Task: estimate the HSE result for the Ca_Rb defect (next to 3 Cu, 4 K, 4 Rb and 3 Sb) in Rb3K2CuSb2 [R-3m, rhombohedral] (sublattice concentration 1/12).
Answer: substitution energy 0.43 eV

Task: estimate the N12 result for the Zn_In defect (site 2 of 2) in Gd3InO6 [R-3, rhombohedral] (sublattice concentration 1/4) (remark: doubtful: it includes the strain energy of another functional's geometry).
Answer: substitution energy 2.63 eV

Task: estimate the r2SCAN+rVV10+SOC result for Sn substituting for As (5-fold site) in LaIrPdAs2 [P4/nmm] (1 in 16) (remark: doubtful: it includes the strain energy of another functional's geometry).
Answer: substitution energy 0.53 eV

Task: estimate the rMS-RPBEl result for the Cd_Ti defect in AlB2-type TiB2 (sublattice concentration 1/8).
Answer: substitution energy 6.60 eV

Q: What does PET-OMat-S (machine-learned potential) give for Tc substituting for Ru (site 1 of 3) in Ru2Ge3 [P-4c2] (1 in 16)?
A: The substitution energy is 0.42 eV.

Task: estimate the r2SCAN+rVV10 result for the Fe_Ni defect (next to 5 Co, 4 Ni and 3 Pd) in Co4Pd3Ni3 [Cm, monoclinic] (sublattice concentration 1/9) (remark: doubtful: it includes the strain energy of another functional's geometry).
Answer: substitution energy -0.35 eV

Task: estimate the GGA-PBEsol result for Re substituting for Al in Ti3AlC [R-3m] (1 in 7).
Answer: substitution energy 1.16 eV

Q: What does r²SCAN give for Sb substituting for Ge (9-fold site) in Pd3Ni4Ge4 [Imm2] (1 in 12)?
A: The substitution energy is 0.64 eV.

Task: estimate the LDA result for the Zn_Si defect (site 1 of 3) in open-framework Si (Si24) [Cmcm, orthorhombic] (sublattice concentration 1/60) (remark: doubtful: it includes the strain energy of another functional's geometry).
Answer: substitution energy 2.01 eV

Q: What does MACE-MPA-0+D3(BJ) (machine-learned potential) give for the Bi_S defect in Cs3KS2 [P-4m2, tetragonal] (sublattice concentration 1/8)?
A: The substitution energy is 2.66 eV.

Task: estimate the r²SCAN result for the Co_Ir defect in IrPd7 [Fm-3m, cubic] (sublattice concentration 1/4) (remark: doubtful).
Answer: substitution energy -0.51 eV

Task: estimate the MS1 result for S substituting for As in In3AlN3As [P3m1] (1 in 4) (remark: doubtful: it includes the strain energy of another functional's geometry).
Answer: substitution energy -1.57 eV

Q: What does GGA-PBEsol give for the S_O defect in double perovskite Ba2MgMoO6 (sublattice concentration 1/24)?
A: The substitution energy is 4.09 eV.

Task: estimate the HSE result for the Ir_Pt defect (4-fold site) in Ca2Pt3PdAl4 [P-4m2, tetragonal] (sublattice concentration 1/12) (remark: doubtful: it includes the strain energy of another functional's geometry).
Answer: substitution energy 0.59 eV

Q: What does HSE give for In substituting for Si (site 4 of 9) in Ge5Si9C2 [Pm] (1 in 18) (remark: doubtful: it includes the strain energy of another functional's geometry)?
A: The substitution energy is 1.53 eV.

Q: What does HSE give for P substituting for As (site 2 of 2) in Cs2Mo3As3 [P-6m2] (1 in 12)?
A: The substitution energy is -0.27 eV.

Q: What does LDA give for the Te_Se defect (site 2 of 3) in HfPt2S3Se3 [P3m1, trigonal] (sublattice concentration 1/12) (remark: doubtful: it includes the strain energy of another functional's geometry)?
A: The substitution energy is 0.84 eV.

Task: estimate the PET-OMat-S (machine-learned potential) result for the Ga_Si defect in Ni6BSi2 [P31m, trigonal] (sublattice concentration 1/6).
Answer: substitution energy 0.77 eV

Q: What does HSE give for S substituting for O (3-fold site) in K3NaMo2O8 [P-3m1] (1 in 24)?
A: The substitution energy is 2.07 eV.

Q: What does PET-OMat-S (machine-learned potential) give for the Hf_Ta defect (next to 4 Mo and 4 Ta) in Ta7Mo [P-1, triclinic] (sublattice concentration 1/28)?
A: The substitution energy is 0.32 eV.

Task: estimate the MACE-MPA-0 (machine-learned potential) result for vanadium replacing Mn in MnIr2Co [P4/mmm, tetragonal] (sublattice concentration 1/8).
Answer: substitution energy -0.88 eV

Task: estimate the AM05 result for the Ru_Os defect in OsSbTe [P21/c, monoclinic] (sublattice concentration 1/16) (remark: doubtful: it includes the strain energy of another functional's geometry).
Answer: substitution energy -0.70 eV

Task: estimate the optB88-vdW result for W substituting for Hf (13-fold site) in Hf5Te4 [I4/m] (1 in 15) (remark: doubtful: it includes the strain energy of another functional's geometry).
Answer: substitution energy 1.86 eV

Q: What does PET-OMAD-S+D3(BJ) (machine-learned potential) give for the Al_Ge defect in Sn4GeSi3 [Amm2, orthorhombic] (sublattice concentration 1/4)?
A: The substitution energy is 0.57 eV.

Task: estimate the LDA result for the Hg_Ga defect (site 3 of 5) in In3Ga5TeSe7 [P3m1, trigonal] (sublattice concentration 1/15) (remark: doubtful: it includes the strain energy of another functional's geometry).
Answer: substitution energy 0.78 eV

Task: estimate the r²SCAN result for the Zn_Pt defect in ScRh2PtB [P2/m, monoclinic] (sublattice concentration 1/6).
Answer: substitution energy 1.56 eV

Q: What does PET-OMAD-S (machine-learned potential) give for the Pd_Pt defect in Pt2Cu5Ge [Pbam, orthorhombic] (sublattice concentration 1/8)?
A: The substitution energy is 0.08 eV.

Task: estimate the GGA-PBEsol result for the As_Si defect (site 3 of 3) in Ca2RhPt3Si4 [C222, orthorhombic] (sublattice concentration 1/12).
Answer: substitution energy 0.56 eV

Task: estimate the LDA result for the Pb_In defect (site 1 of 2) in ScInAlN3 [P3m1, trigonal] (sublattice concentration 1/6) (remark: doubtful: it includes the strain energy of another functional's geometry).
Answer: substitution energy 2.03 eV

Q: What does GGA-PBEsol give for the Ir_Al defect in B2 NiAl [Pm-3m, cubic] (sublattice concentration 1/16)?
A: The substitution energy is 1.22 eV.

Q: What does r2SCAN+SOC give for Nb substituting for Ta in TiTaMoAl [P4mm] (1 in 8) (remark: doubtful: it includes the strain energy of another functional's geometry)?
A: The substitution energy is 0.00 eV.

Q: What does r²SCAN give for Ti substituting for Sc in Sc6TeO12 [R-3] (1 in 12)?
A: The substitution energy is 2.08 eV.